Computed values

At the DFT (r2SCAN) level, the Zn_Al-Si_Al complex in α-Al2O3 (space group R-3c, No. 167) shows a double donor level (+2/+1) above Ev of -0.20 eV, a donor level (+1/0) above Ev of 0.30 eV and a transition level (0/−2) above Ev of 6.62 eV.
According to DD-RSH-CAM, N vacancy in Sr3BN3 (space group P4/mmm) (site 1c at 0.5 0.5 0) (remark: further charges may be stable) has a double donor level (+2/+1) above Ev of 1.14 eV, a double donor level (+2/+1) below Ec of 0.66 eV and a donor level (+1/0) below Ec of 0.01 eV.
According to r²SCAN with HSE06 band edges, S_N in Hf2ON2 (space group P1, No. 1) (Wyck. 1a, frac. coords. 0.98 0.2 0.92) has a donor level (+1/0) above Ev of 3.15 eV and a donor level (+1/0) below Ec of 0.02 eV.
According to r²SCAN+rVV10 with HSE06 band edges, H_i in AgVO3·H2O (space group Pnma, No. 62) has a donor level (+1/0) above Ev of 2.11 eV and a donor level (+1/0) below Ec of 1.23 eV.
According to hybrid DFT (HSE06), V_S in Cu2MgSiTe3S (space group Cm, No. 8) has an acceptor level (0/−1) above Ev of 1.45 eV, an acceptor level (0/−1) below Ec of 0.27 eV, a double acceptor level (−1/−2) above Ev of 1.59 eV and a double acceptor level (−1/−2) below Ec of 0.13 eV.
At the hybrid DFT (HSE06) level, V_O in TiSn3O8 (space group Immm, No. 71) (on the 8m position with fractional coordinates 0.24, 0, 0.19) (remark: further charges may be stable) shows a transition level (+2/0) above Ev of 2.67 eV and a transition level (+2/0) below Ec of 1.11 eV.
At the DD-RSH-CAM level, F_O in CsOH·3H2O (space group P21/c, No. 14) (4e Wyckoff site, (x, y, z) = (0.3, 0.53, 0.11)) shows a transition level (+1/−1) above Ev of 7.09 eV and a transition level (+1/−1) below Ec of 2.44 eV.
According to r²SCAN with HSE06 band edges, Li_Pb in Li8PbO6 (space group R-3, No. 148) has a triple acceptor level (−2/−3) above Ev of 2.67 eV and a triple acceptor level (−2/−3) below Ec of 1.41 eV.